Calculations on GeSi5N8 (space group Pm) ((001) biaxial strain, ε∥ = +1.5%, ε⊥ = 0) with GFN1-xTB (tight binding) yield a mh* (harmonic average over directions) of 1.836 mₑ, an energy difference ΔE with respect to the unstrained lattice of 6.746 meV atom⁻¹ and a mean biaxial stress (tension positive) of 6.041 GPa.

With PBE+D3(BJ), we obtain for trigonal Se (space group P3221) (-1% uniaxial strain along [0001]) a mh* (harmonic average over directions) of 0.231 mₑ, an energy difference ΔE with respect to the unstrained lattice of 0.460 meV atom⁻¹ and a uniaxial stress (tension positive) of -0.675 GPa. As measured, unstrained Se (trigonal, P3121) has a hole mass of 1.4 m_e (density-of-states).